## InAlP2 [P-4m2], Y on In's site
r2SCAN with HSE06 band edges results
only stable charge state: 0.00 e

## rhombohedral bismuth(III) selenide, bismuth-site rhodium (Rh_Bi)
r2SCAN+rVV10 with HSE06 band edges results
remark: this method missed its lab check
only stable charge state: 0.00 e

## Al2SbAs [P-4m2], P on Sb's site, an ordered alloy
hybrid DFT (HSE06) results
only stable charge state: 0.00 e

## luzonite Ga0.75Al0.25As, arsenic-site bismuth (Bi_As), an ordered alloy
hybrid DFT (HSE06) results
only stable charge state: 0.00 e

## ordered Mg0.25Zn0.75Se [P-43m, #215], magnesium-site calcium (Ca_Mg), an ordered alloy
r2SCAN with HSE06 band edges results
only stable charge state: 0.00 e

## zinc-blende gallium phosphide, potassium interstitial (K_i)
hybrid DFT (HSE06) results
remark: the carriers may be the host's own; a lower state may be missing; a further charge may be stable; this method missed its lab check
only stable charge state: 1 e

## wurtzite cadmium sulphide [P63mc, #186], sulfur-site selenium (Se_S)
r2SCAN+rVV10 with HSE06 band edges results
only stable charge state: 0.00 e

## orthorhombic germanium selenide, germanium-site lead (Pb_Ge)
DD-RSH-CAM results
only stable charge state: 0.00 e

## alpha-antimony(III) telluride, antimony-site scandium (Sc_Sb)
r2SCAN+rVV10 with HSE06 band edges results
remark: this method missed its lab check
only stable charge state: 0.00 e

## 2H-molybdenum diselenide, platinum interstitial (Pt_i)
r2SCAN+rVV10 with HSE06 band edges results
remark: a lower state may be missing; a further charge may be stable
only stable charge state: 0.00 e

## gamma-indium monoselenide, argon interstitial (Ar_i)
r2SCAN+rVV10 with HSE06 band edges results
remark: a lower state may be missing; a further charge may be stable
only stable charge state: 0.00 e

## zinc-blende ZnS [F-43m], Mg on Zn's site
r2SCAN with HSE06 band edges results
only stable charge state: 0.00 e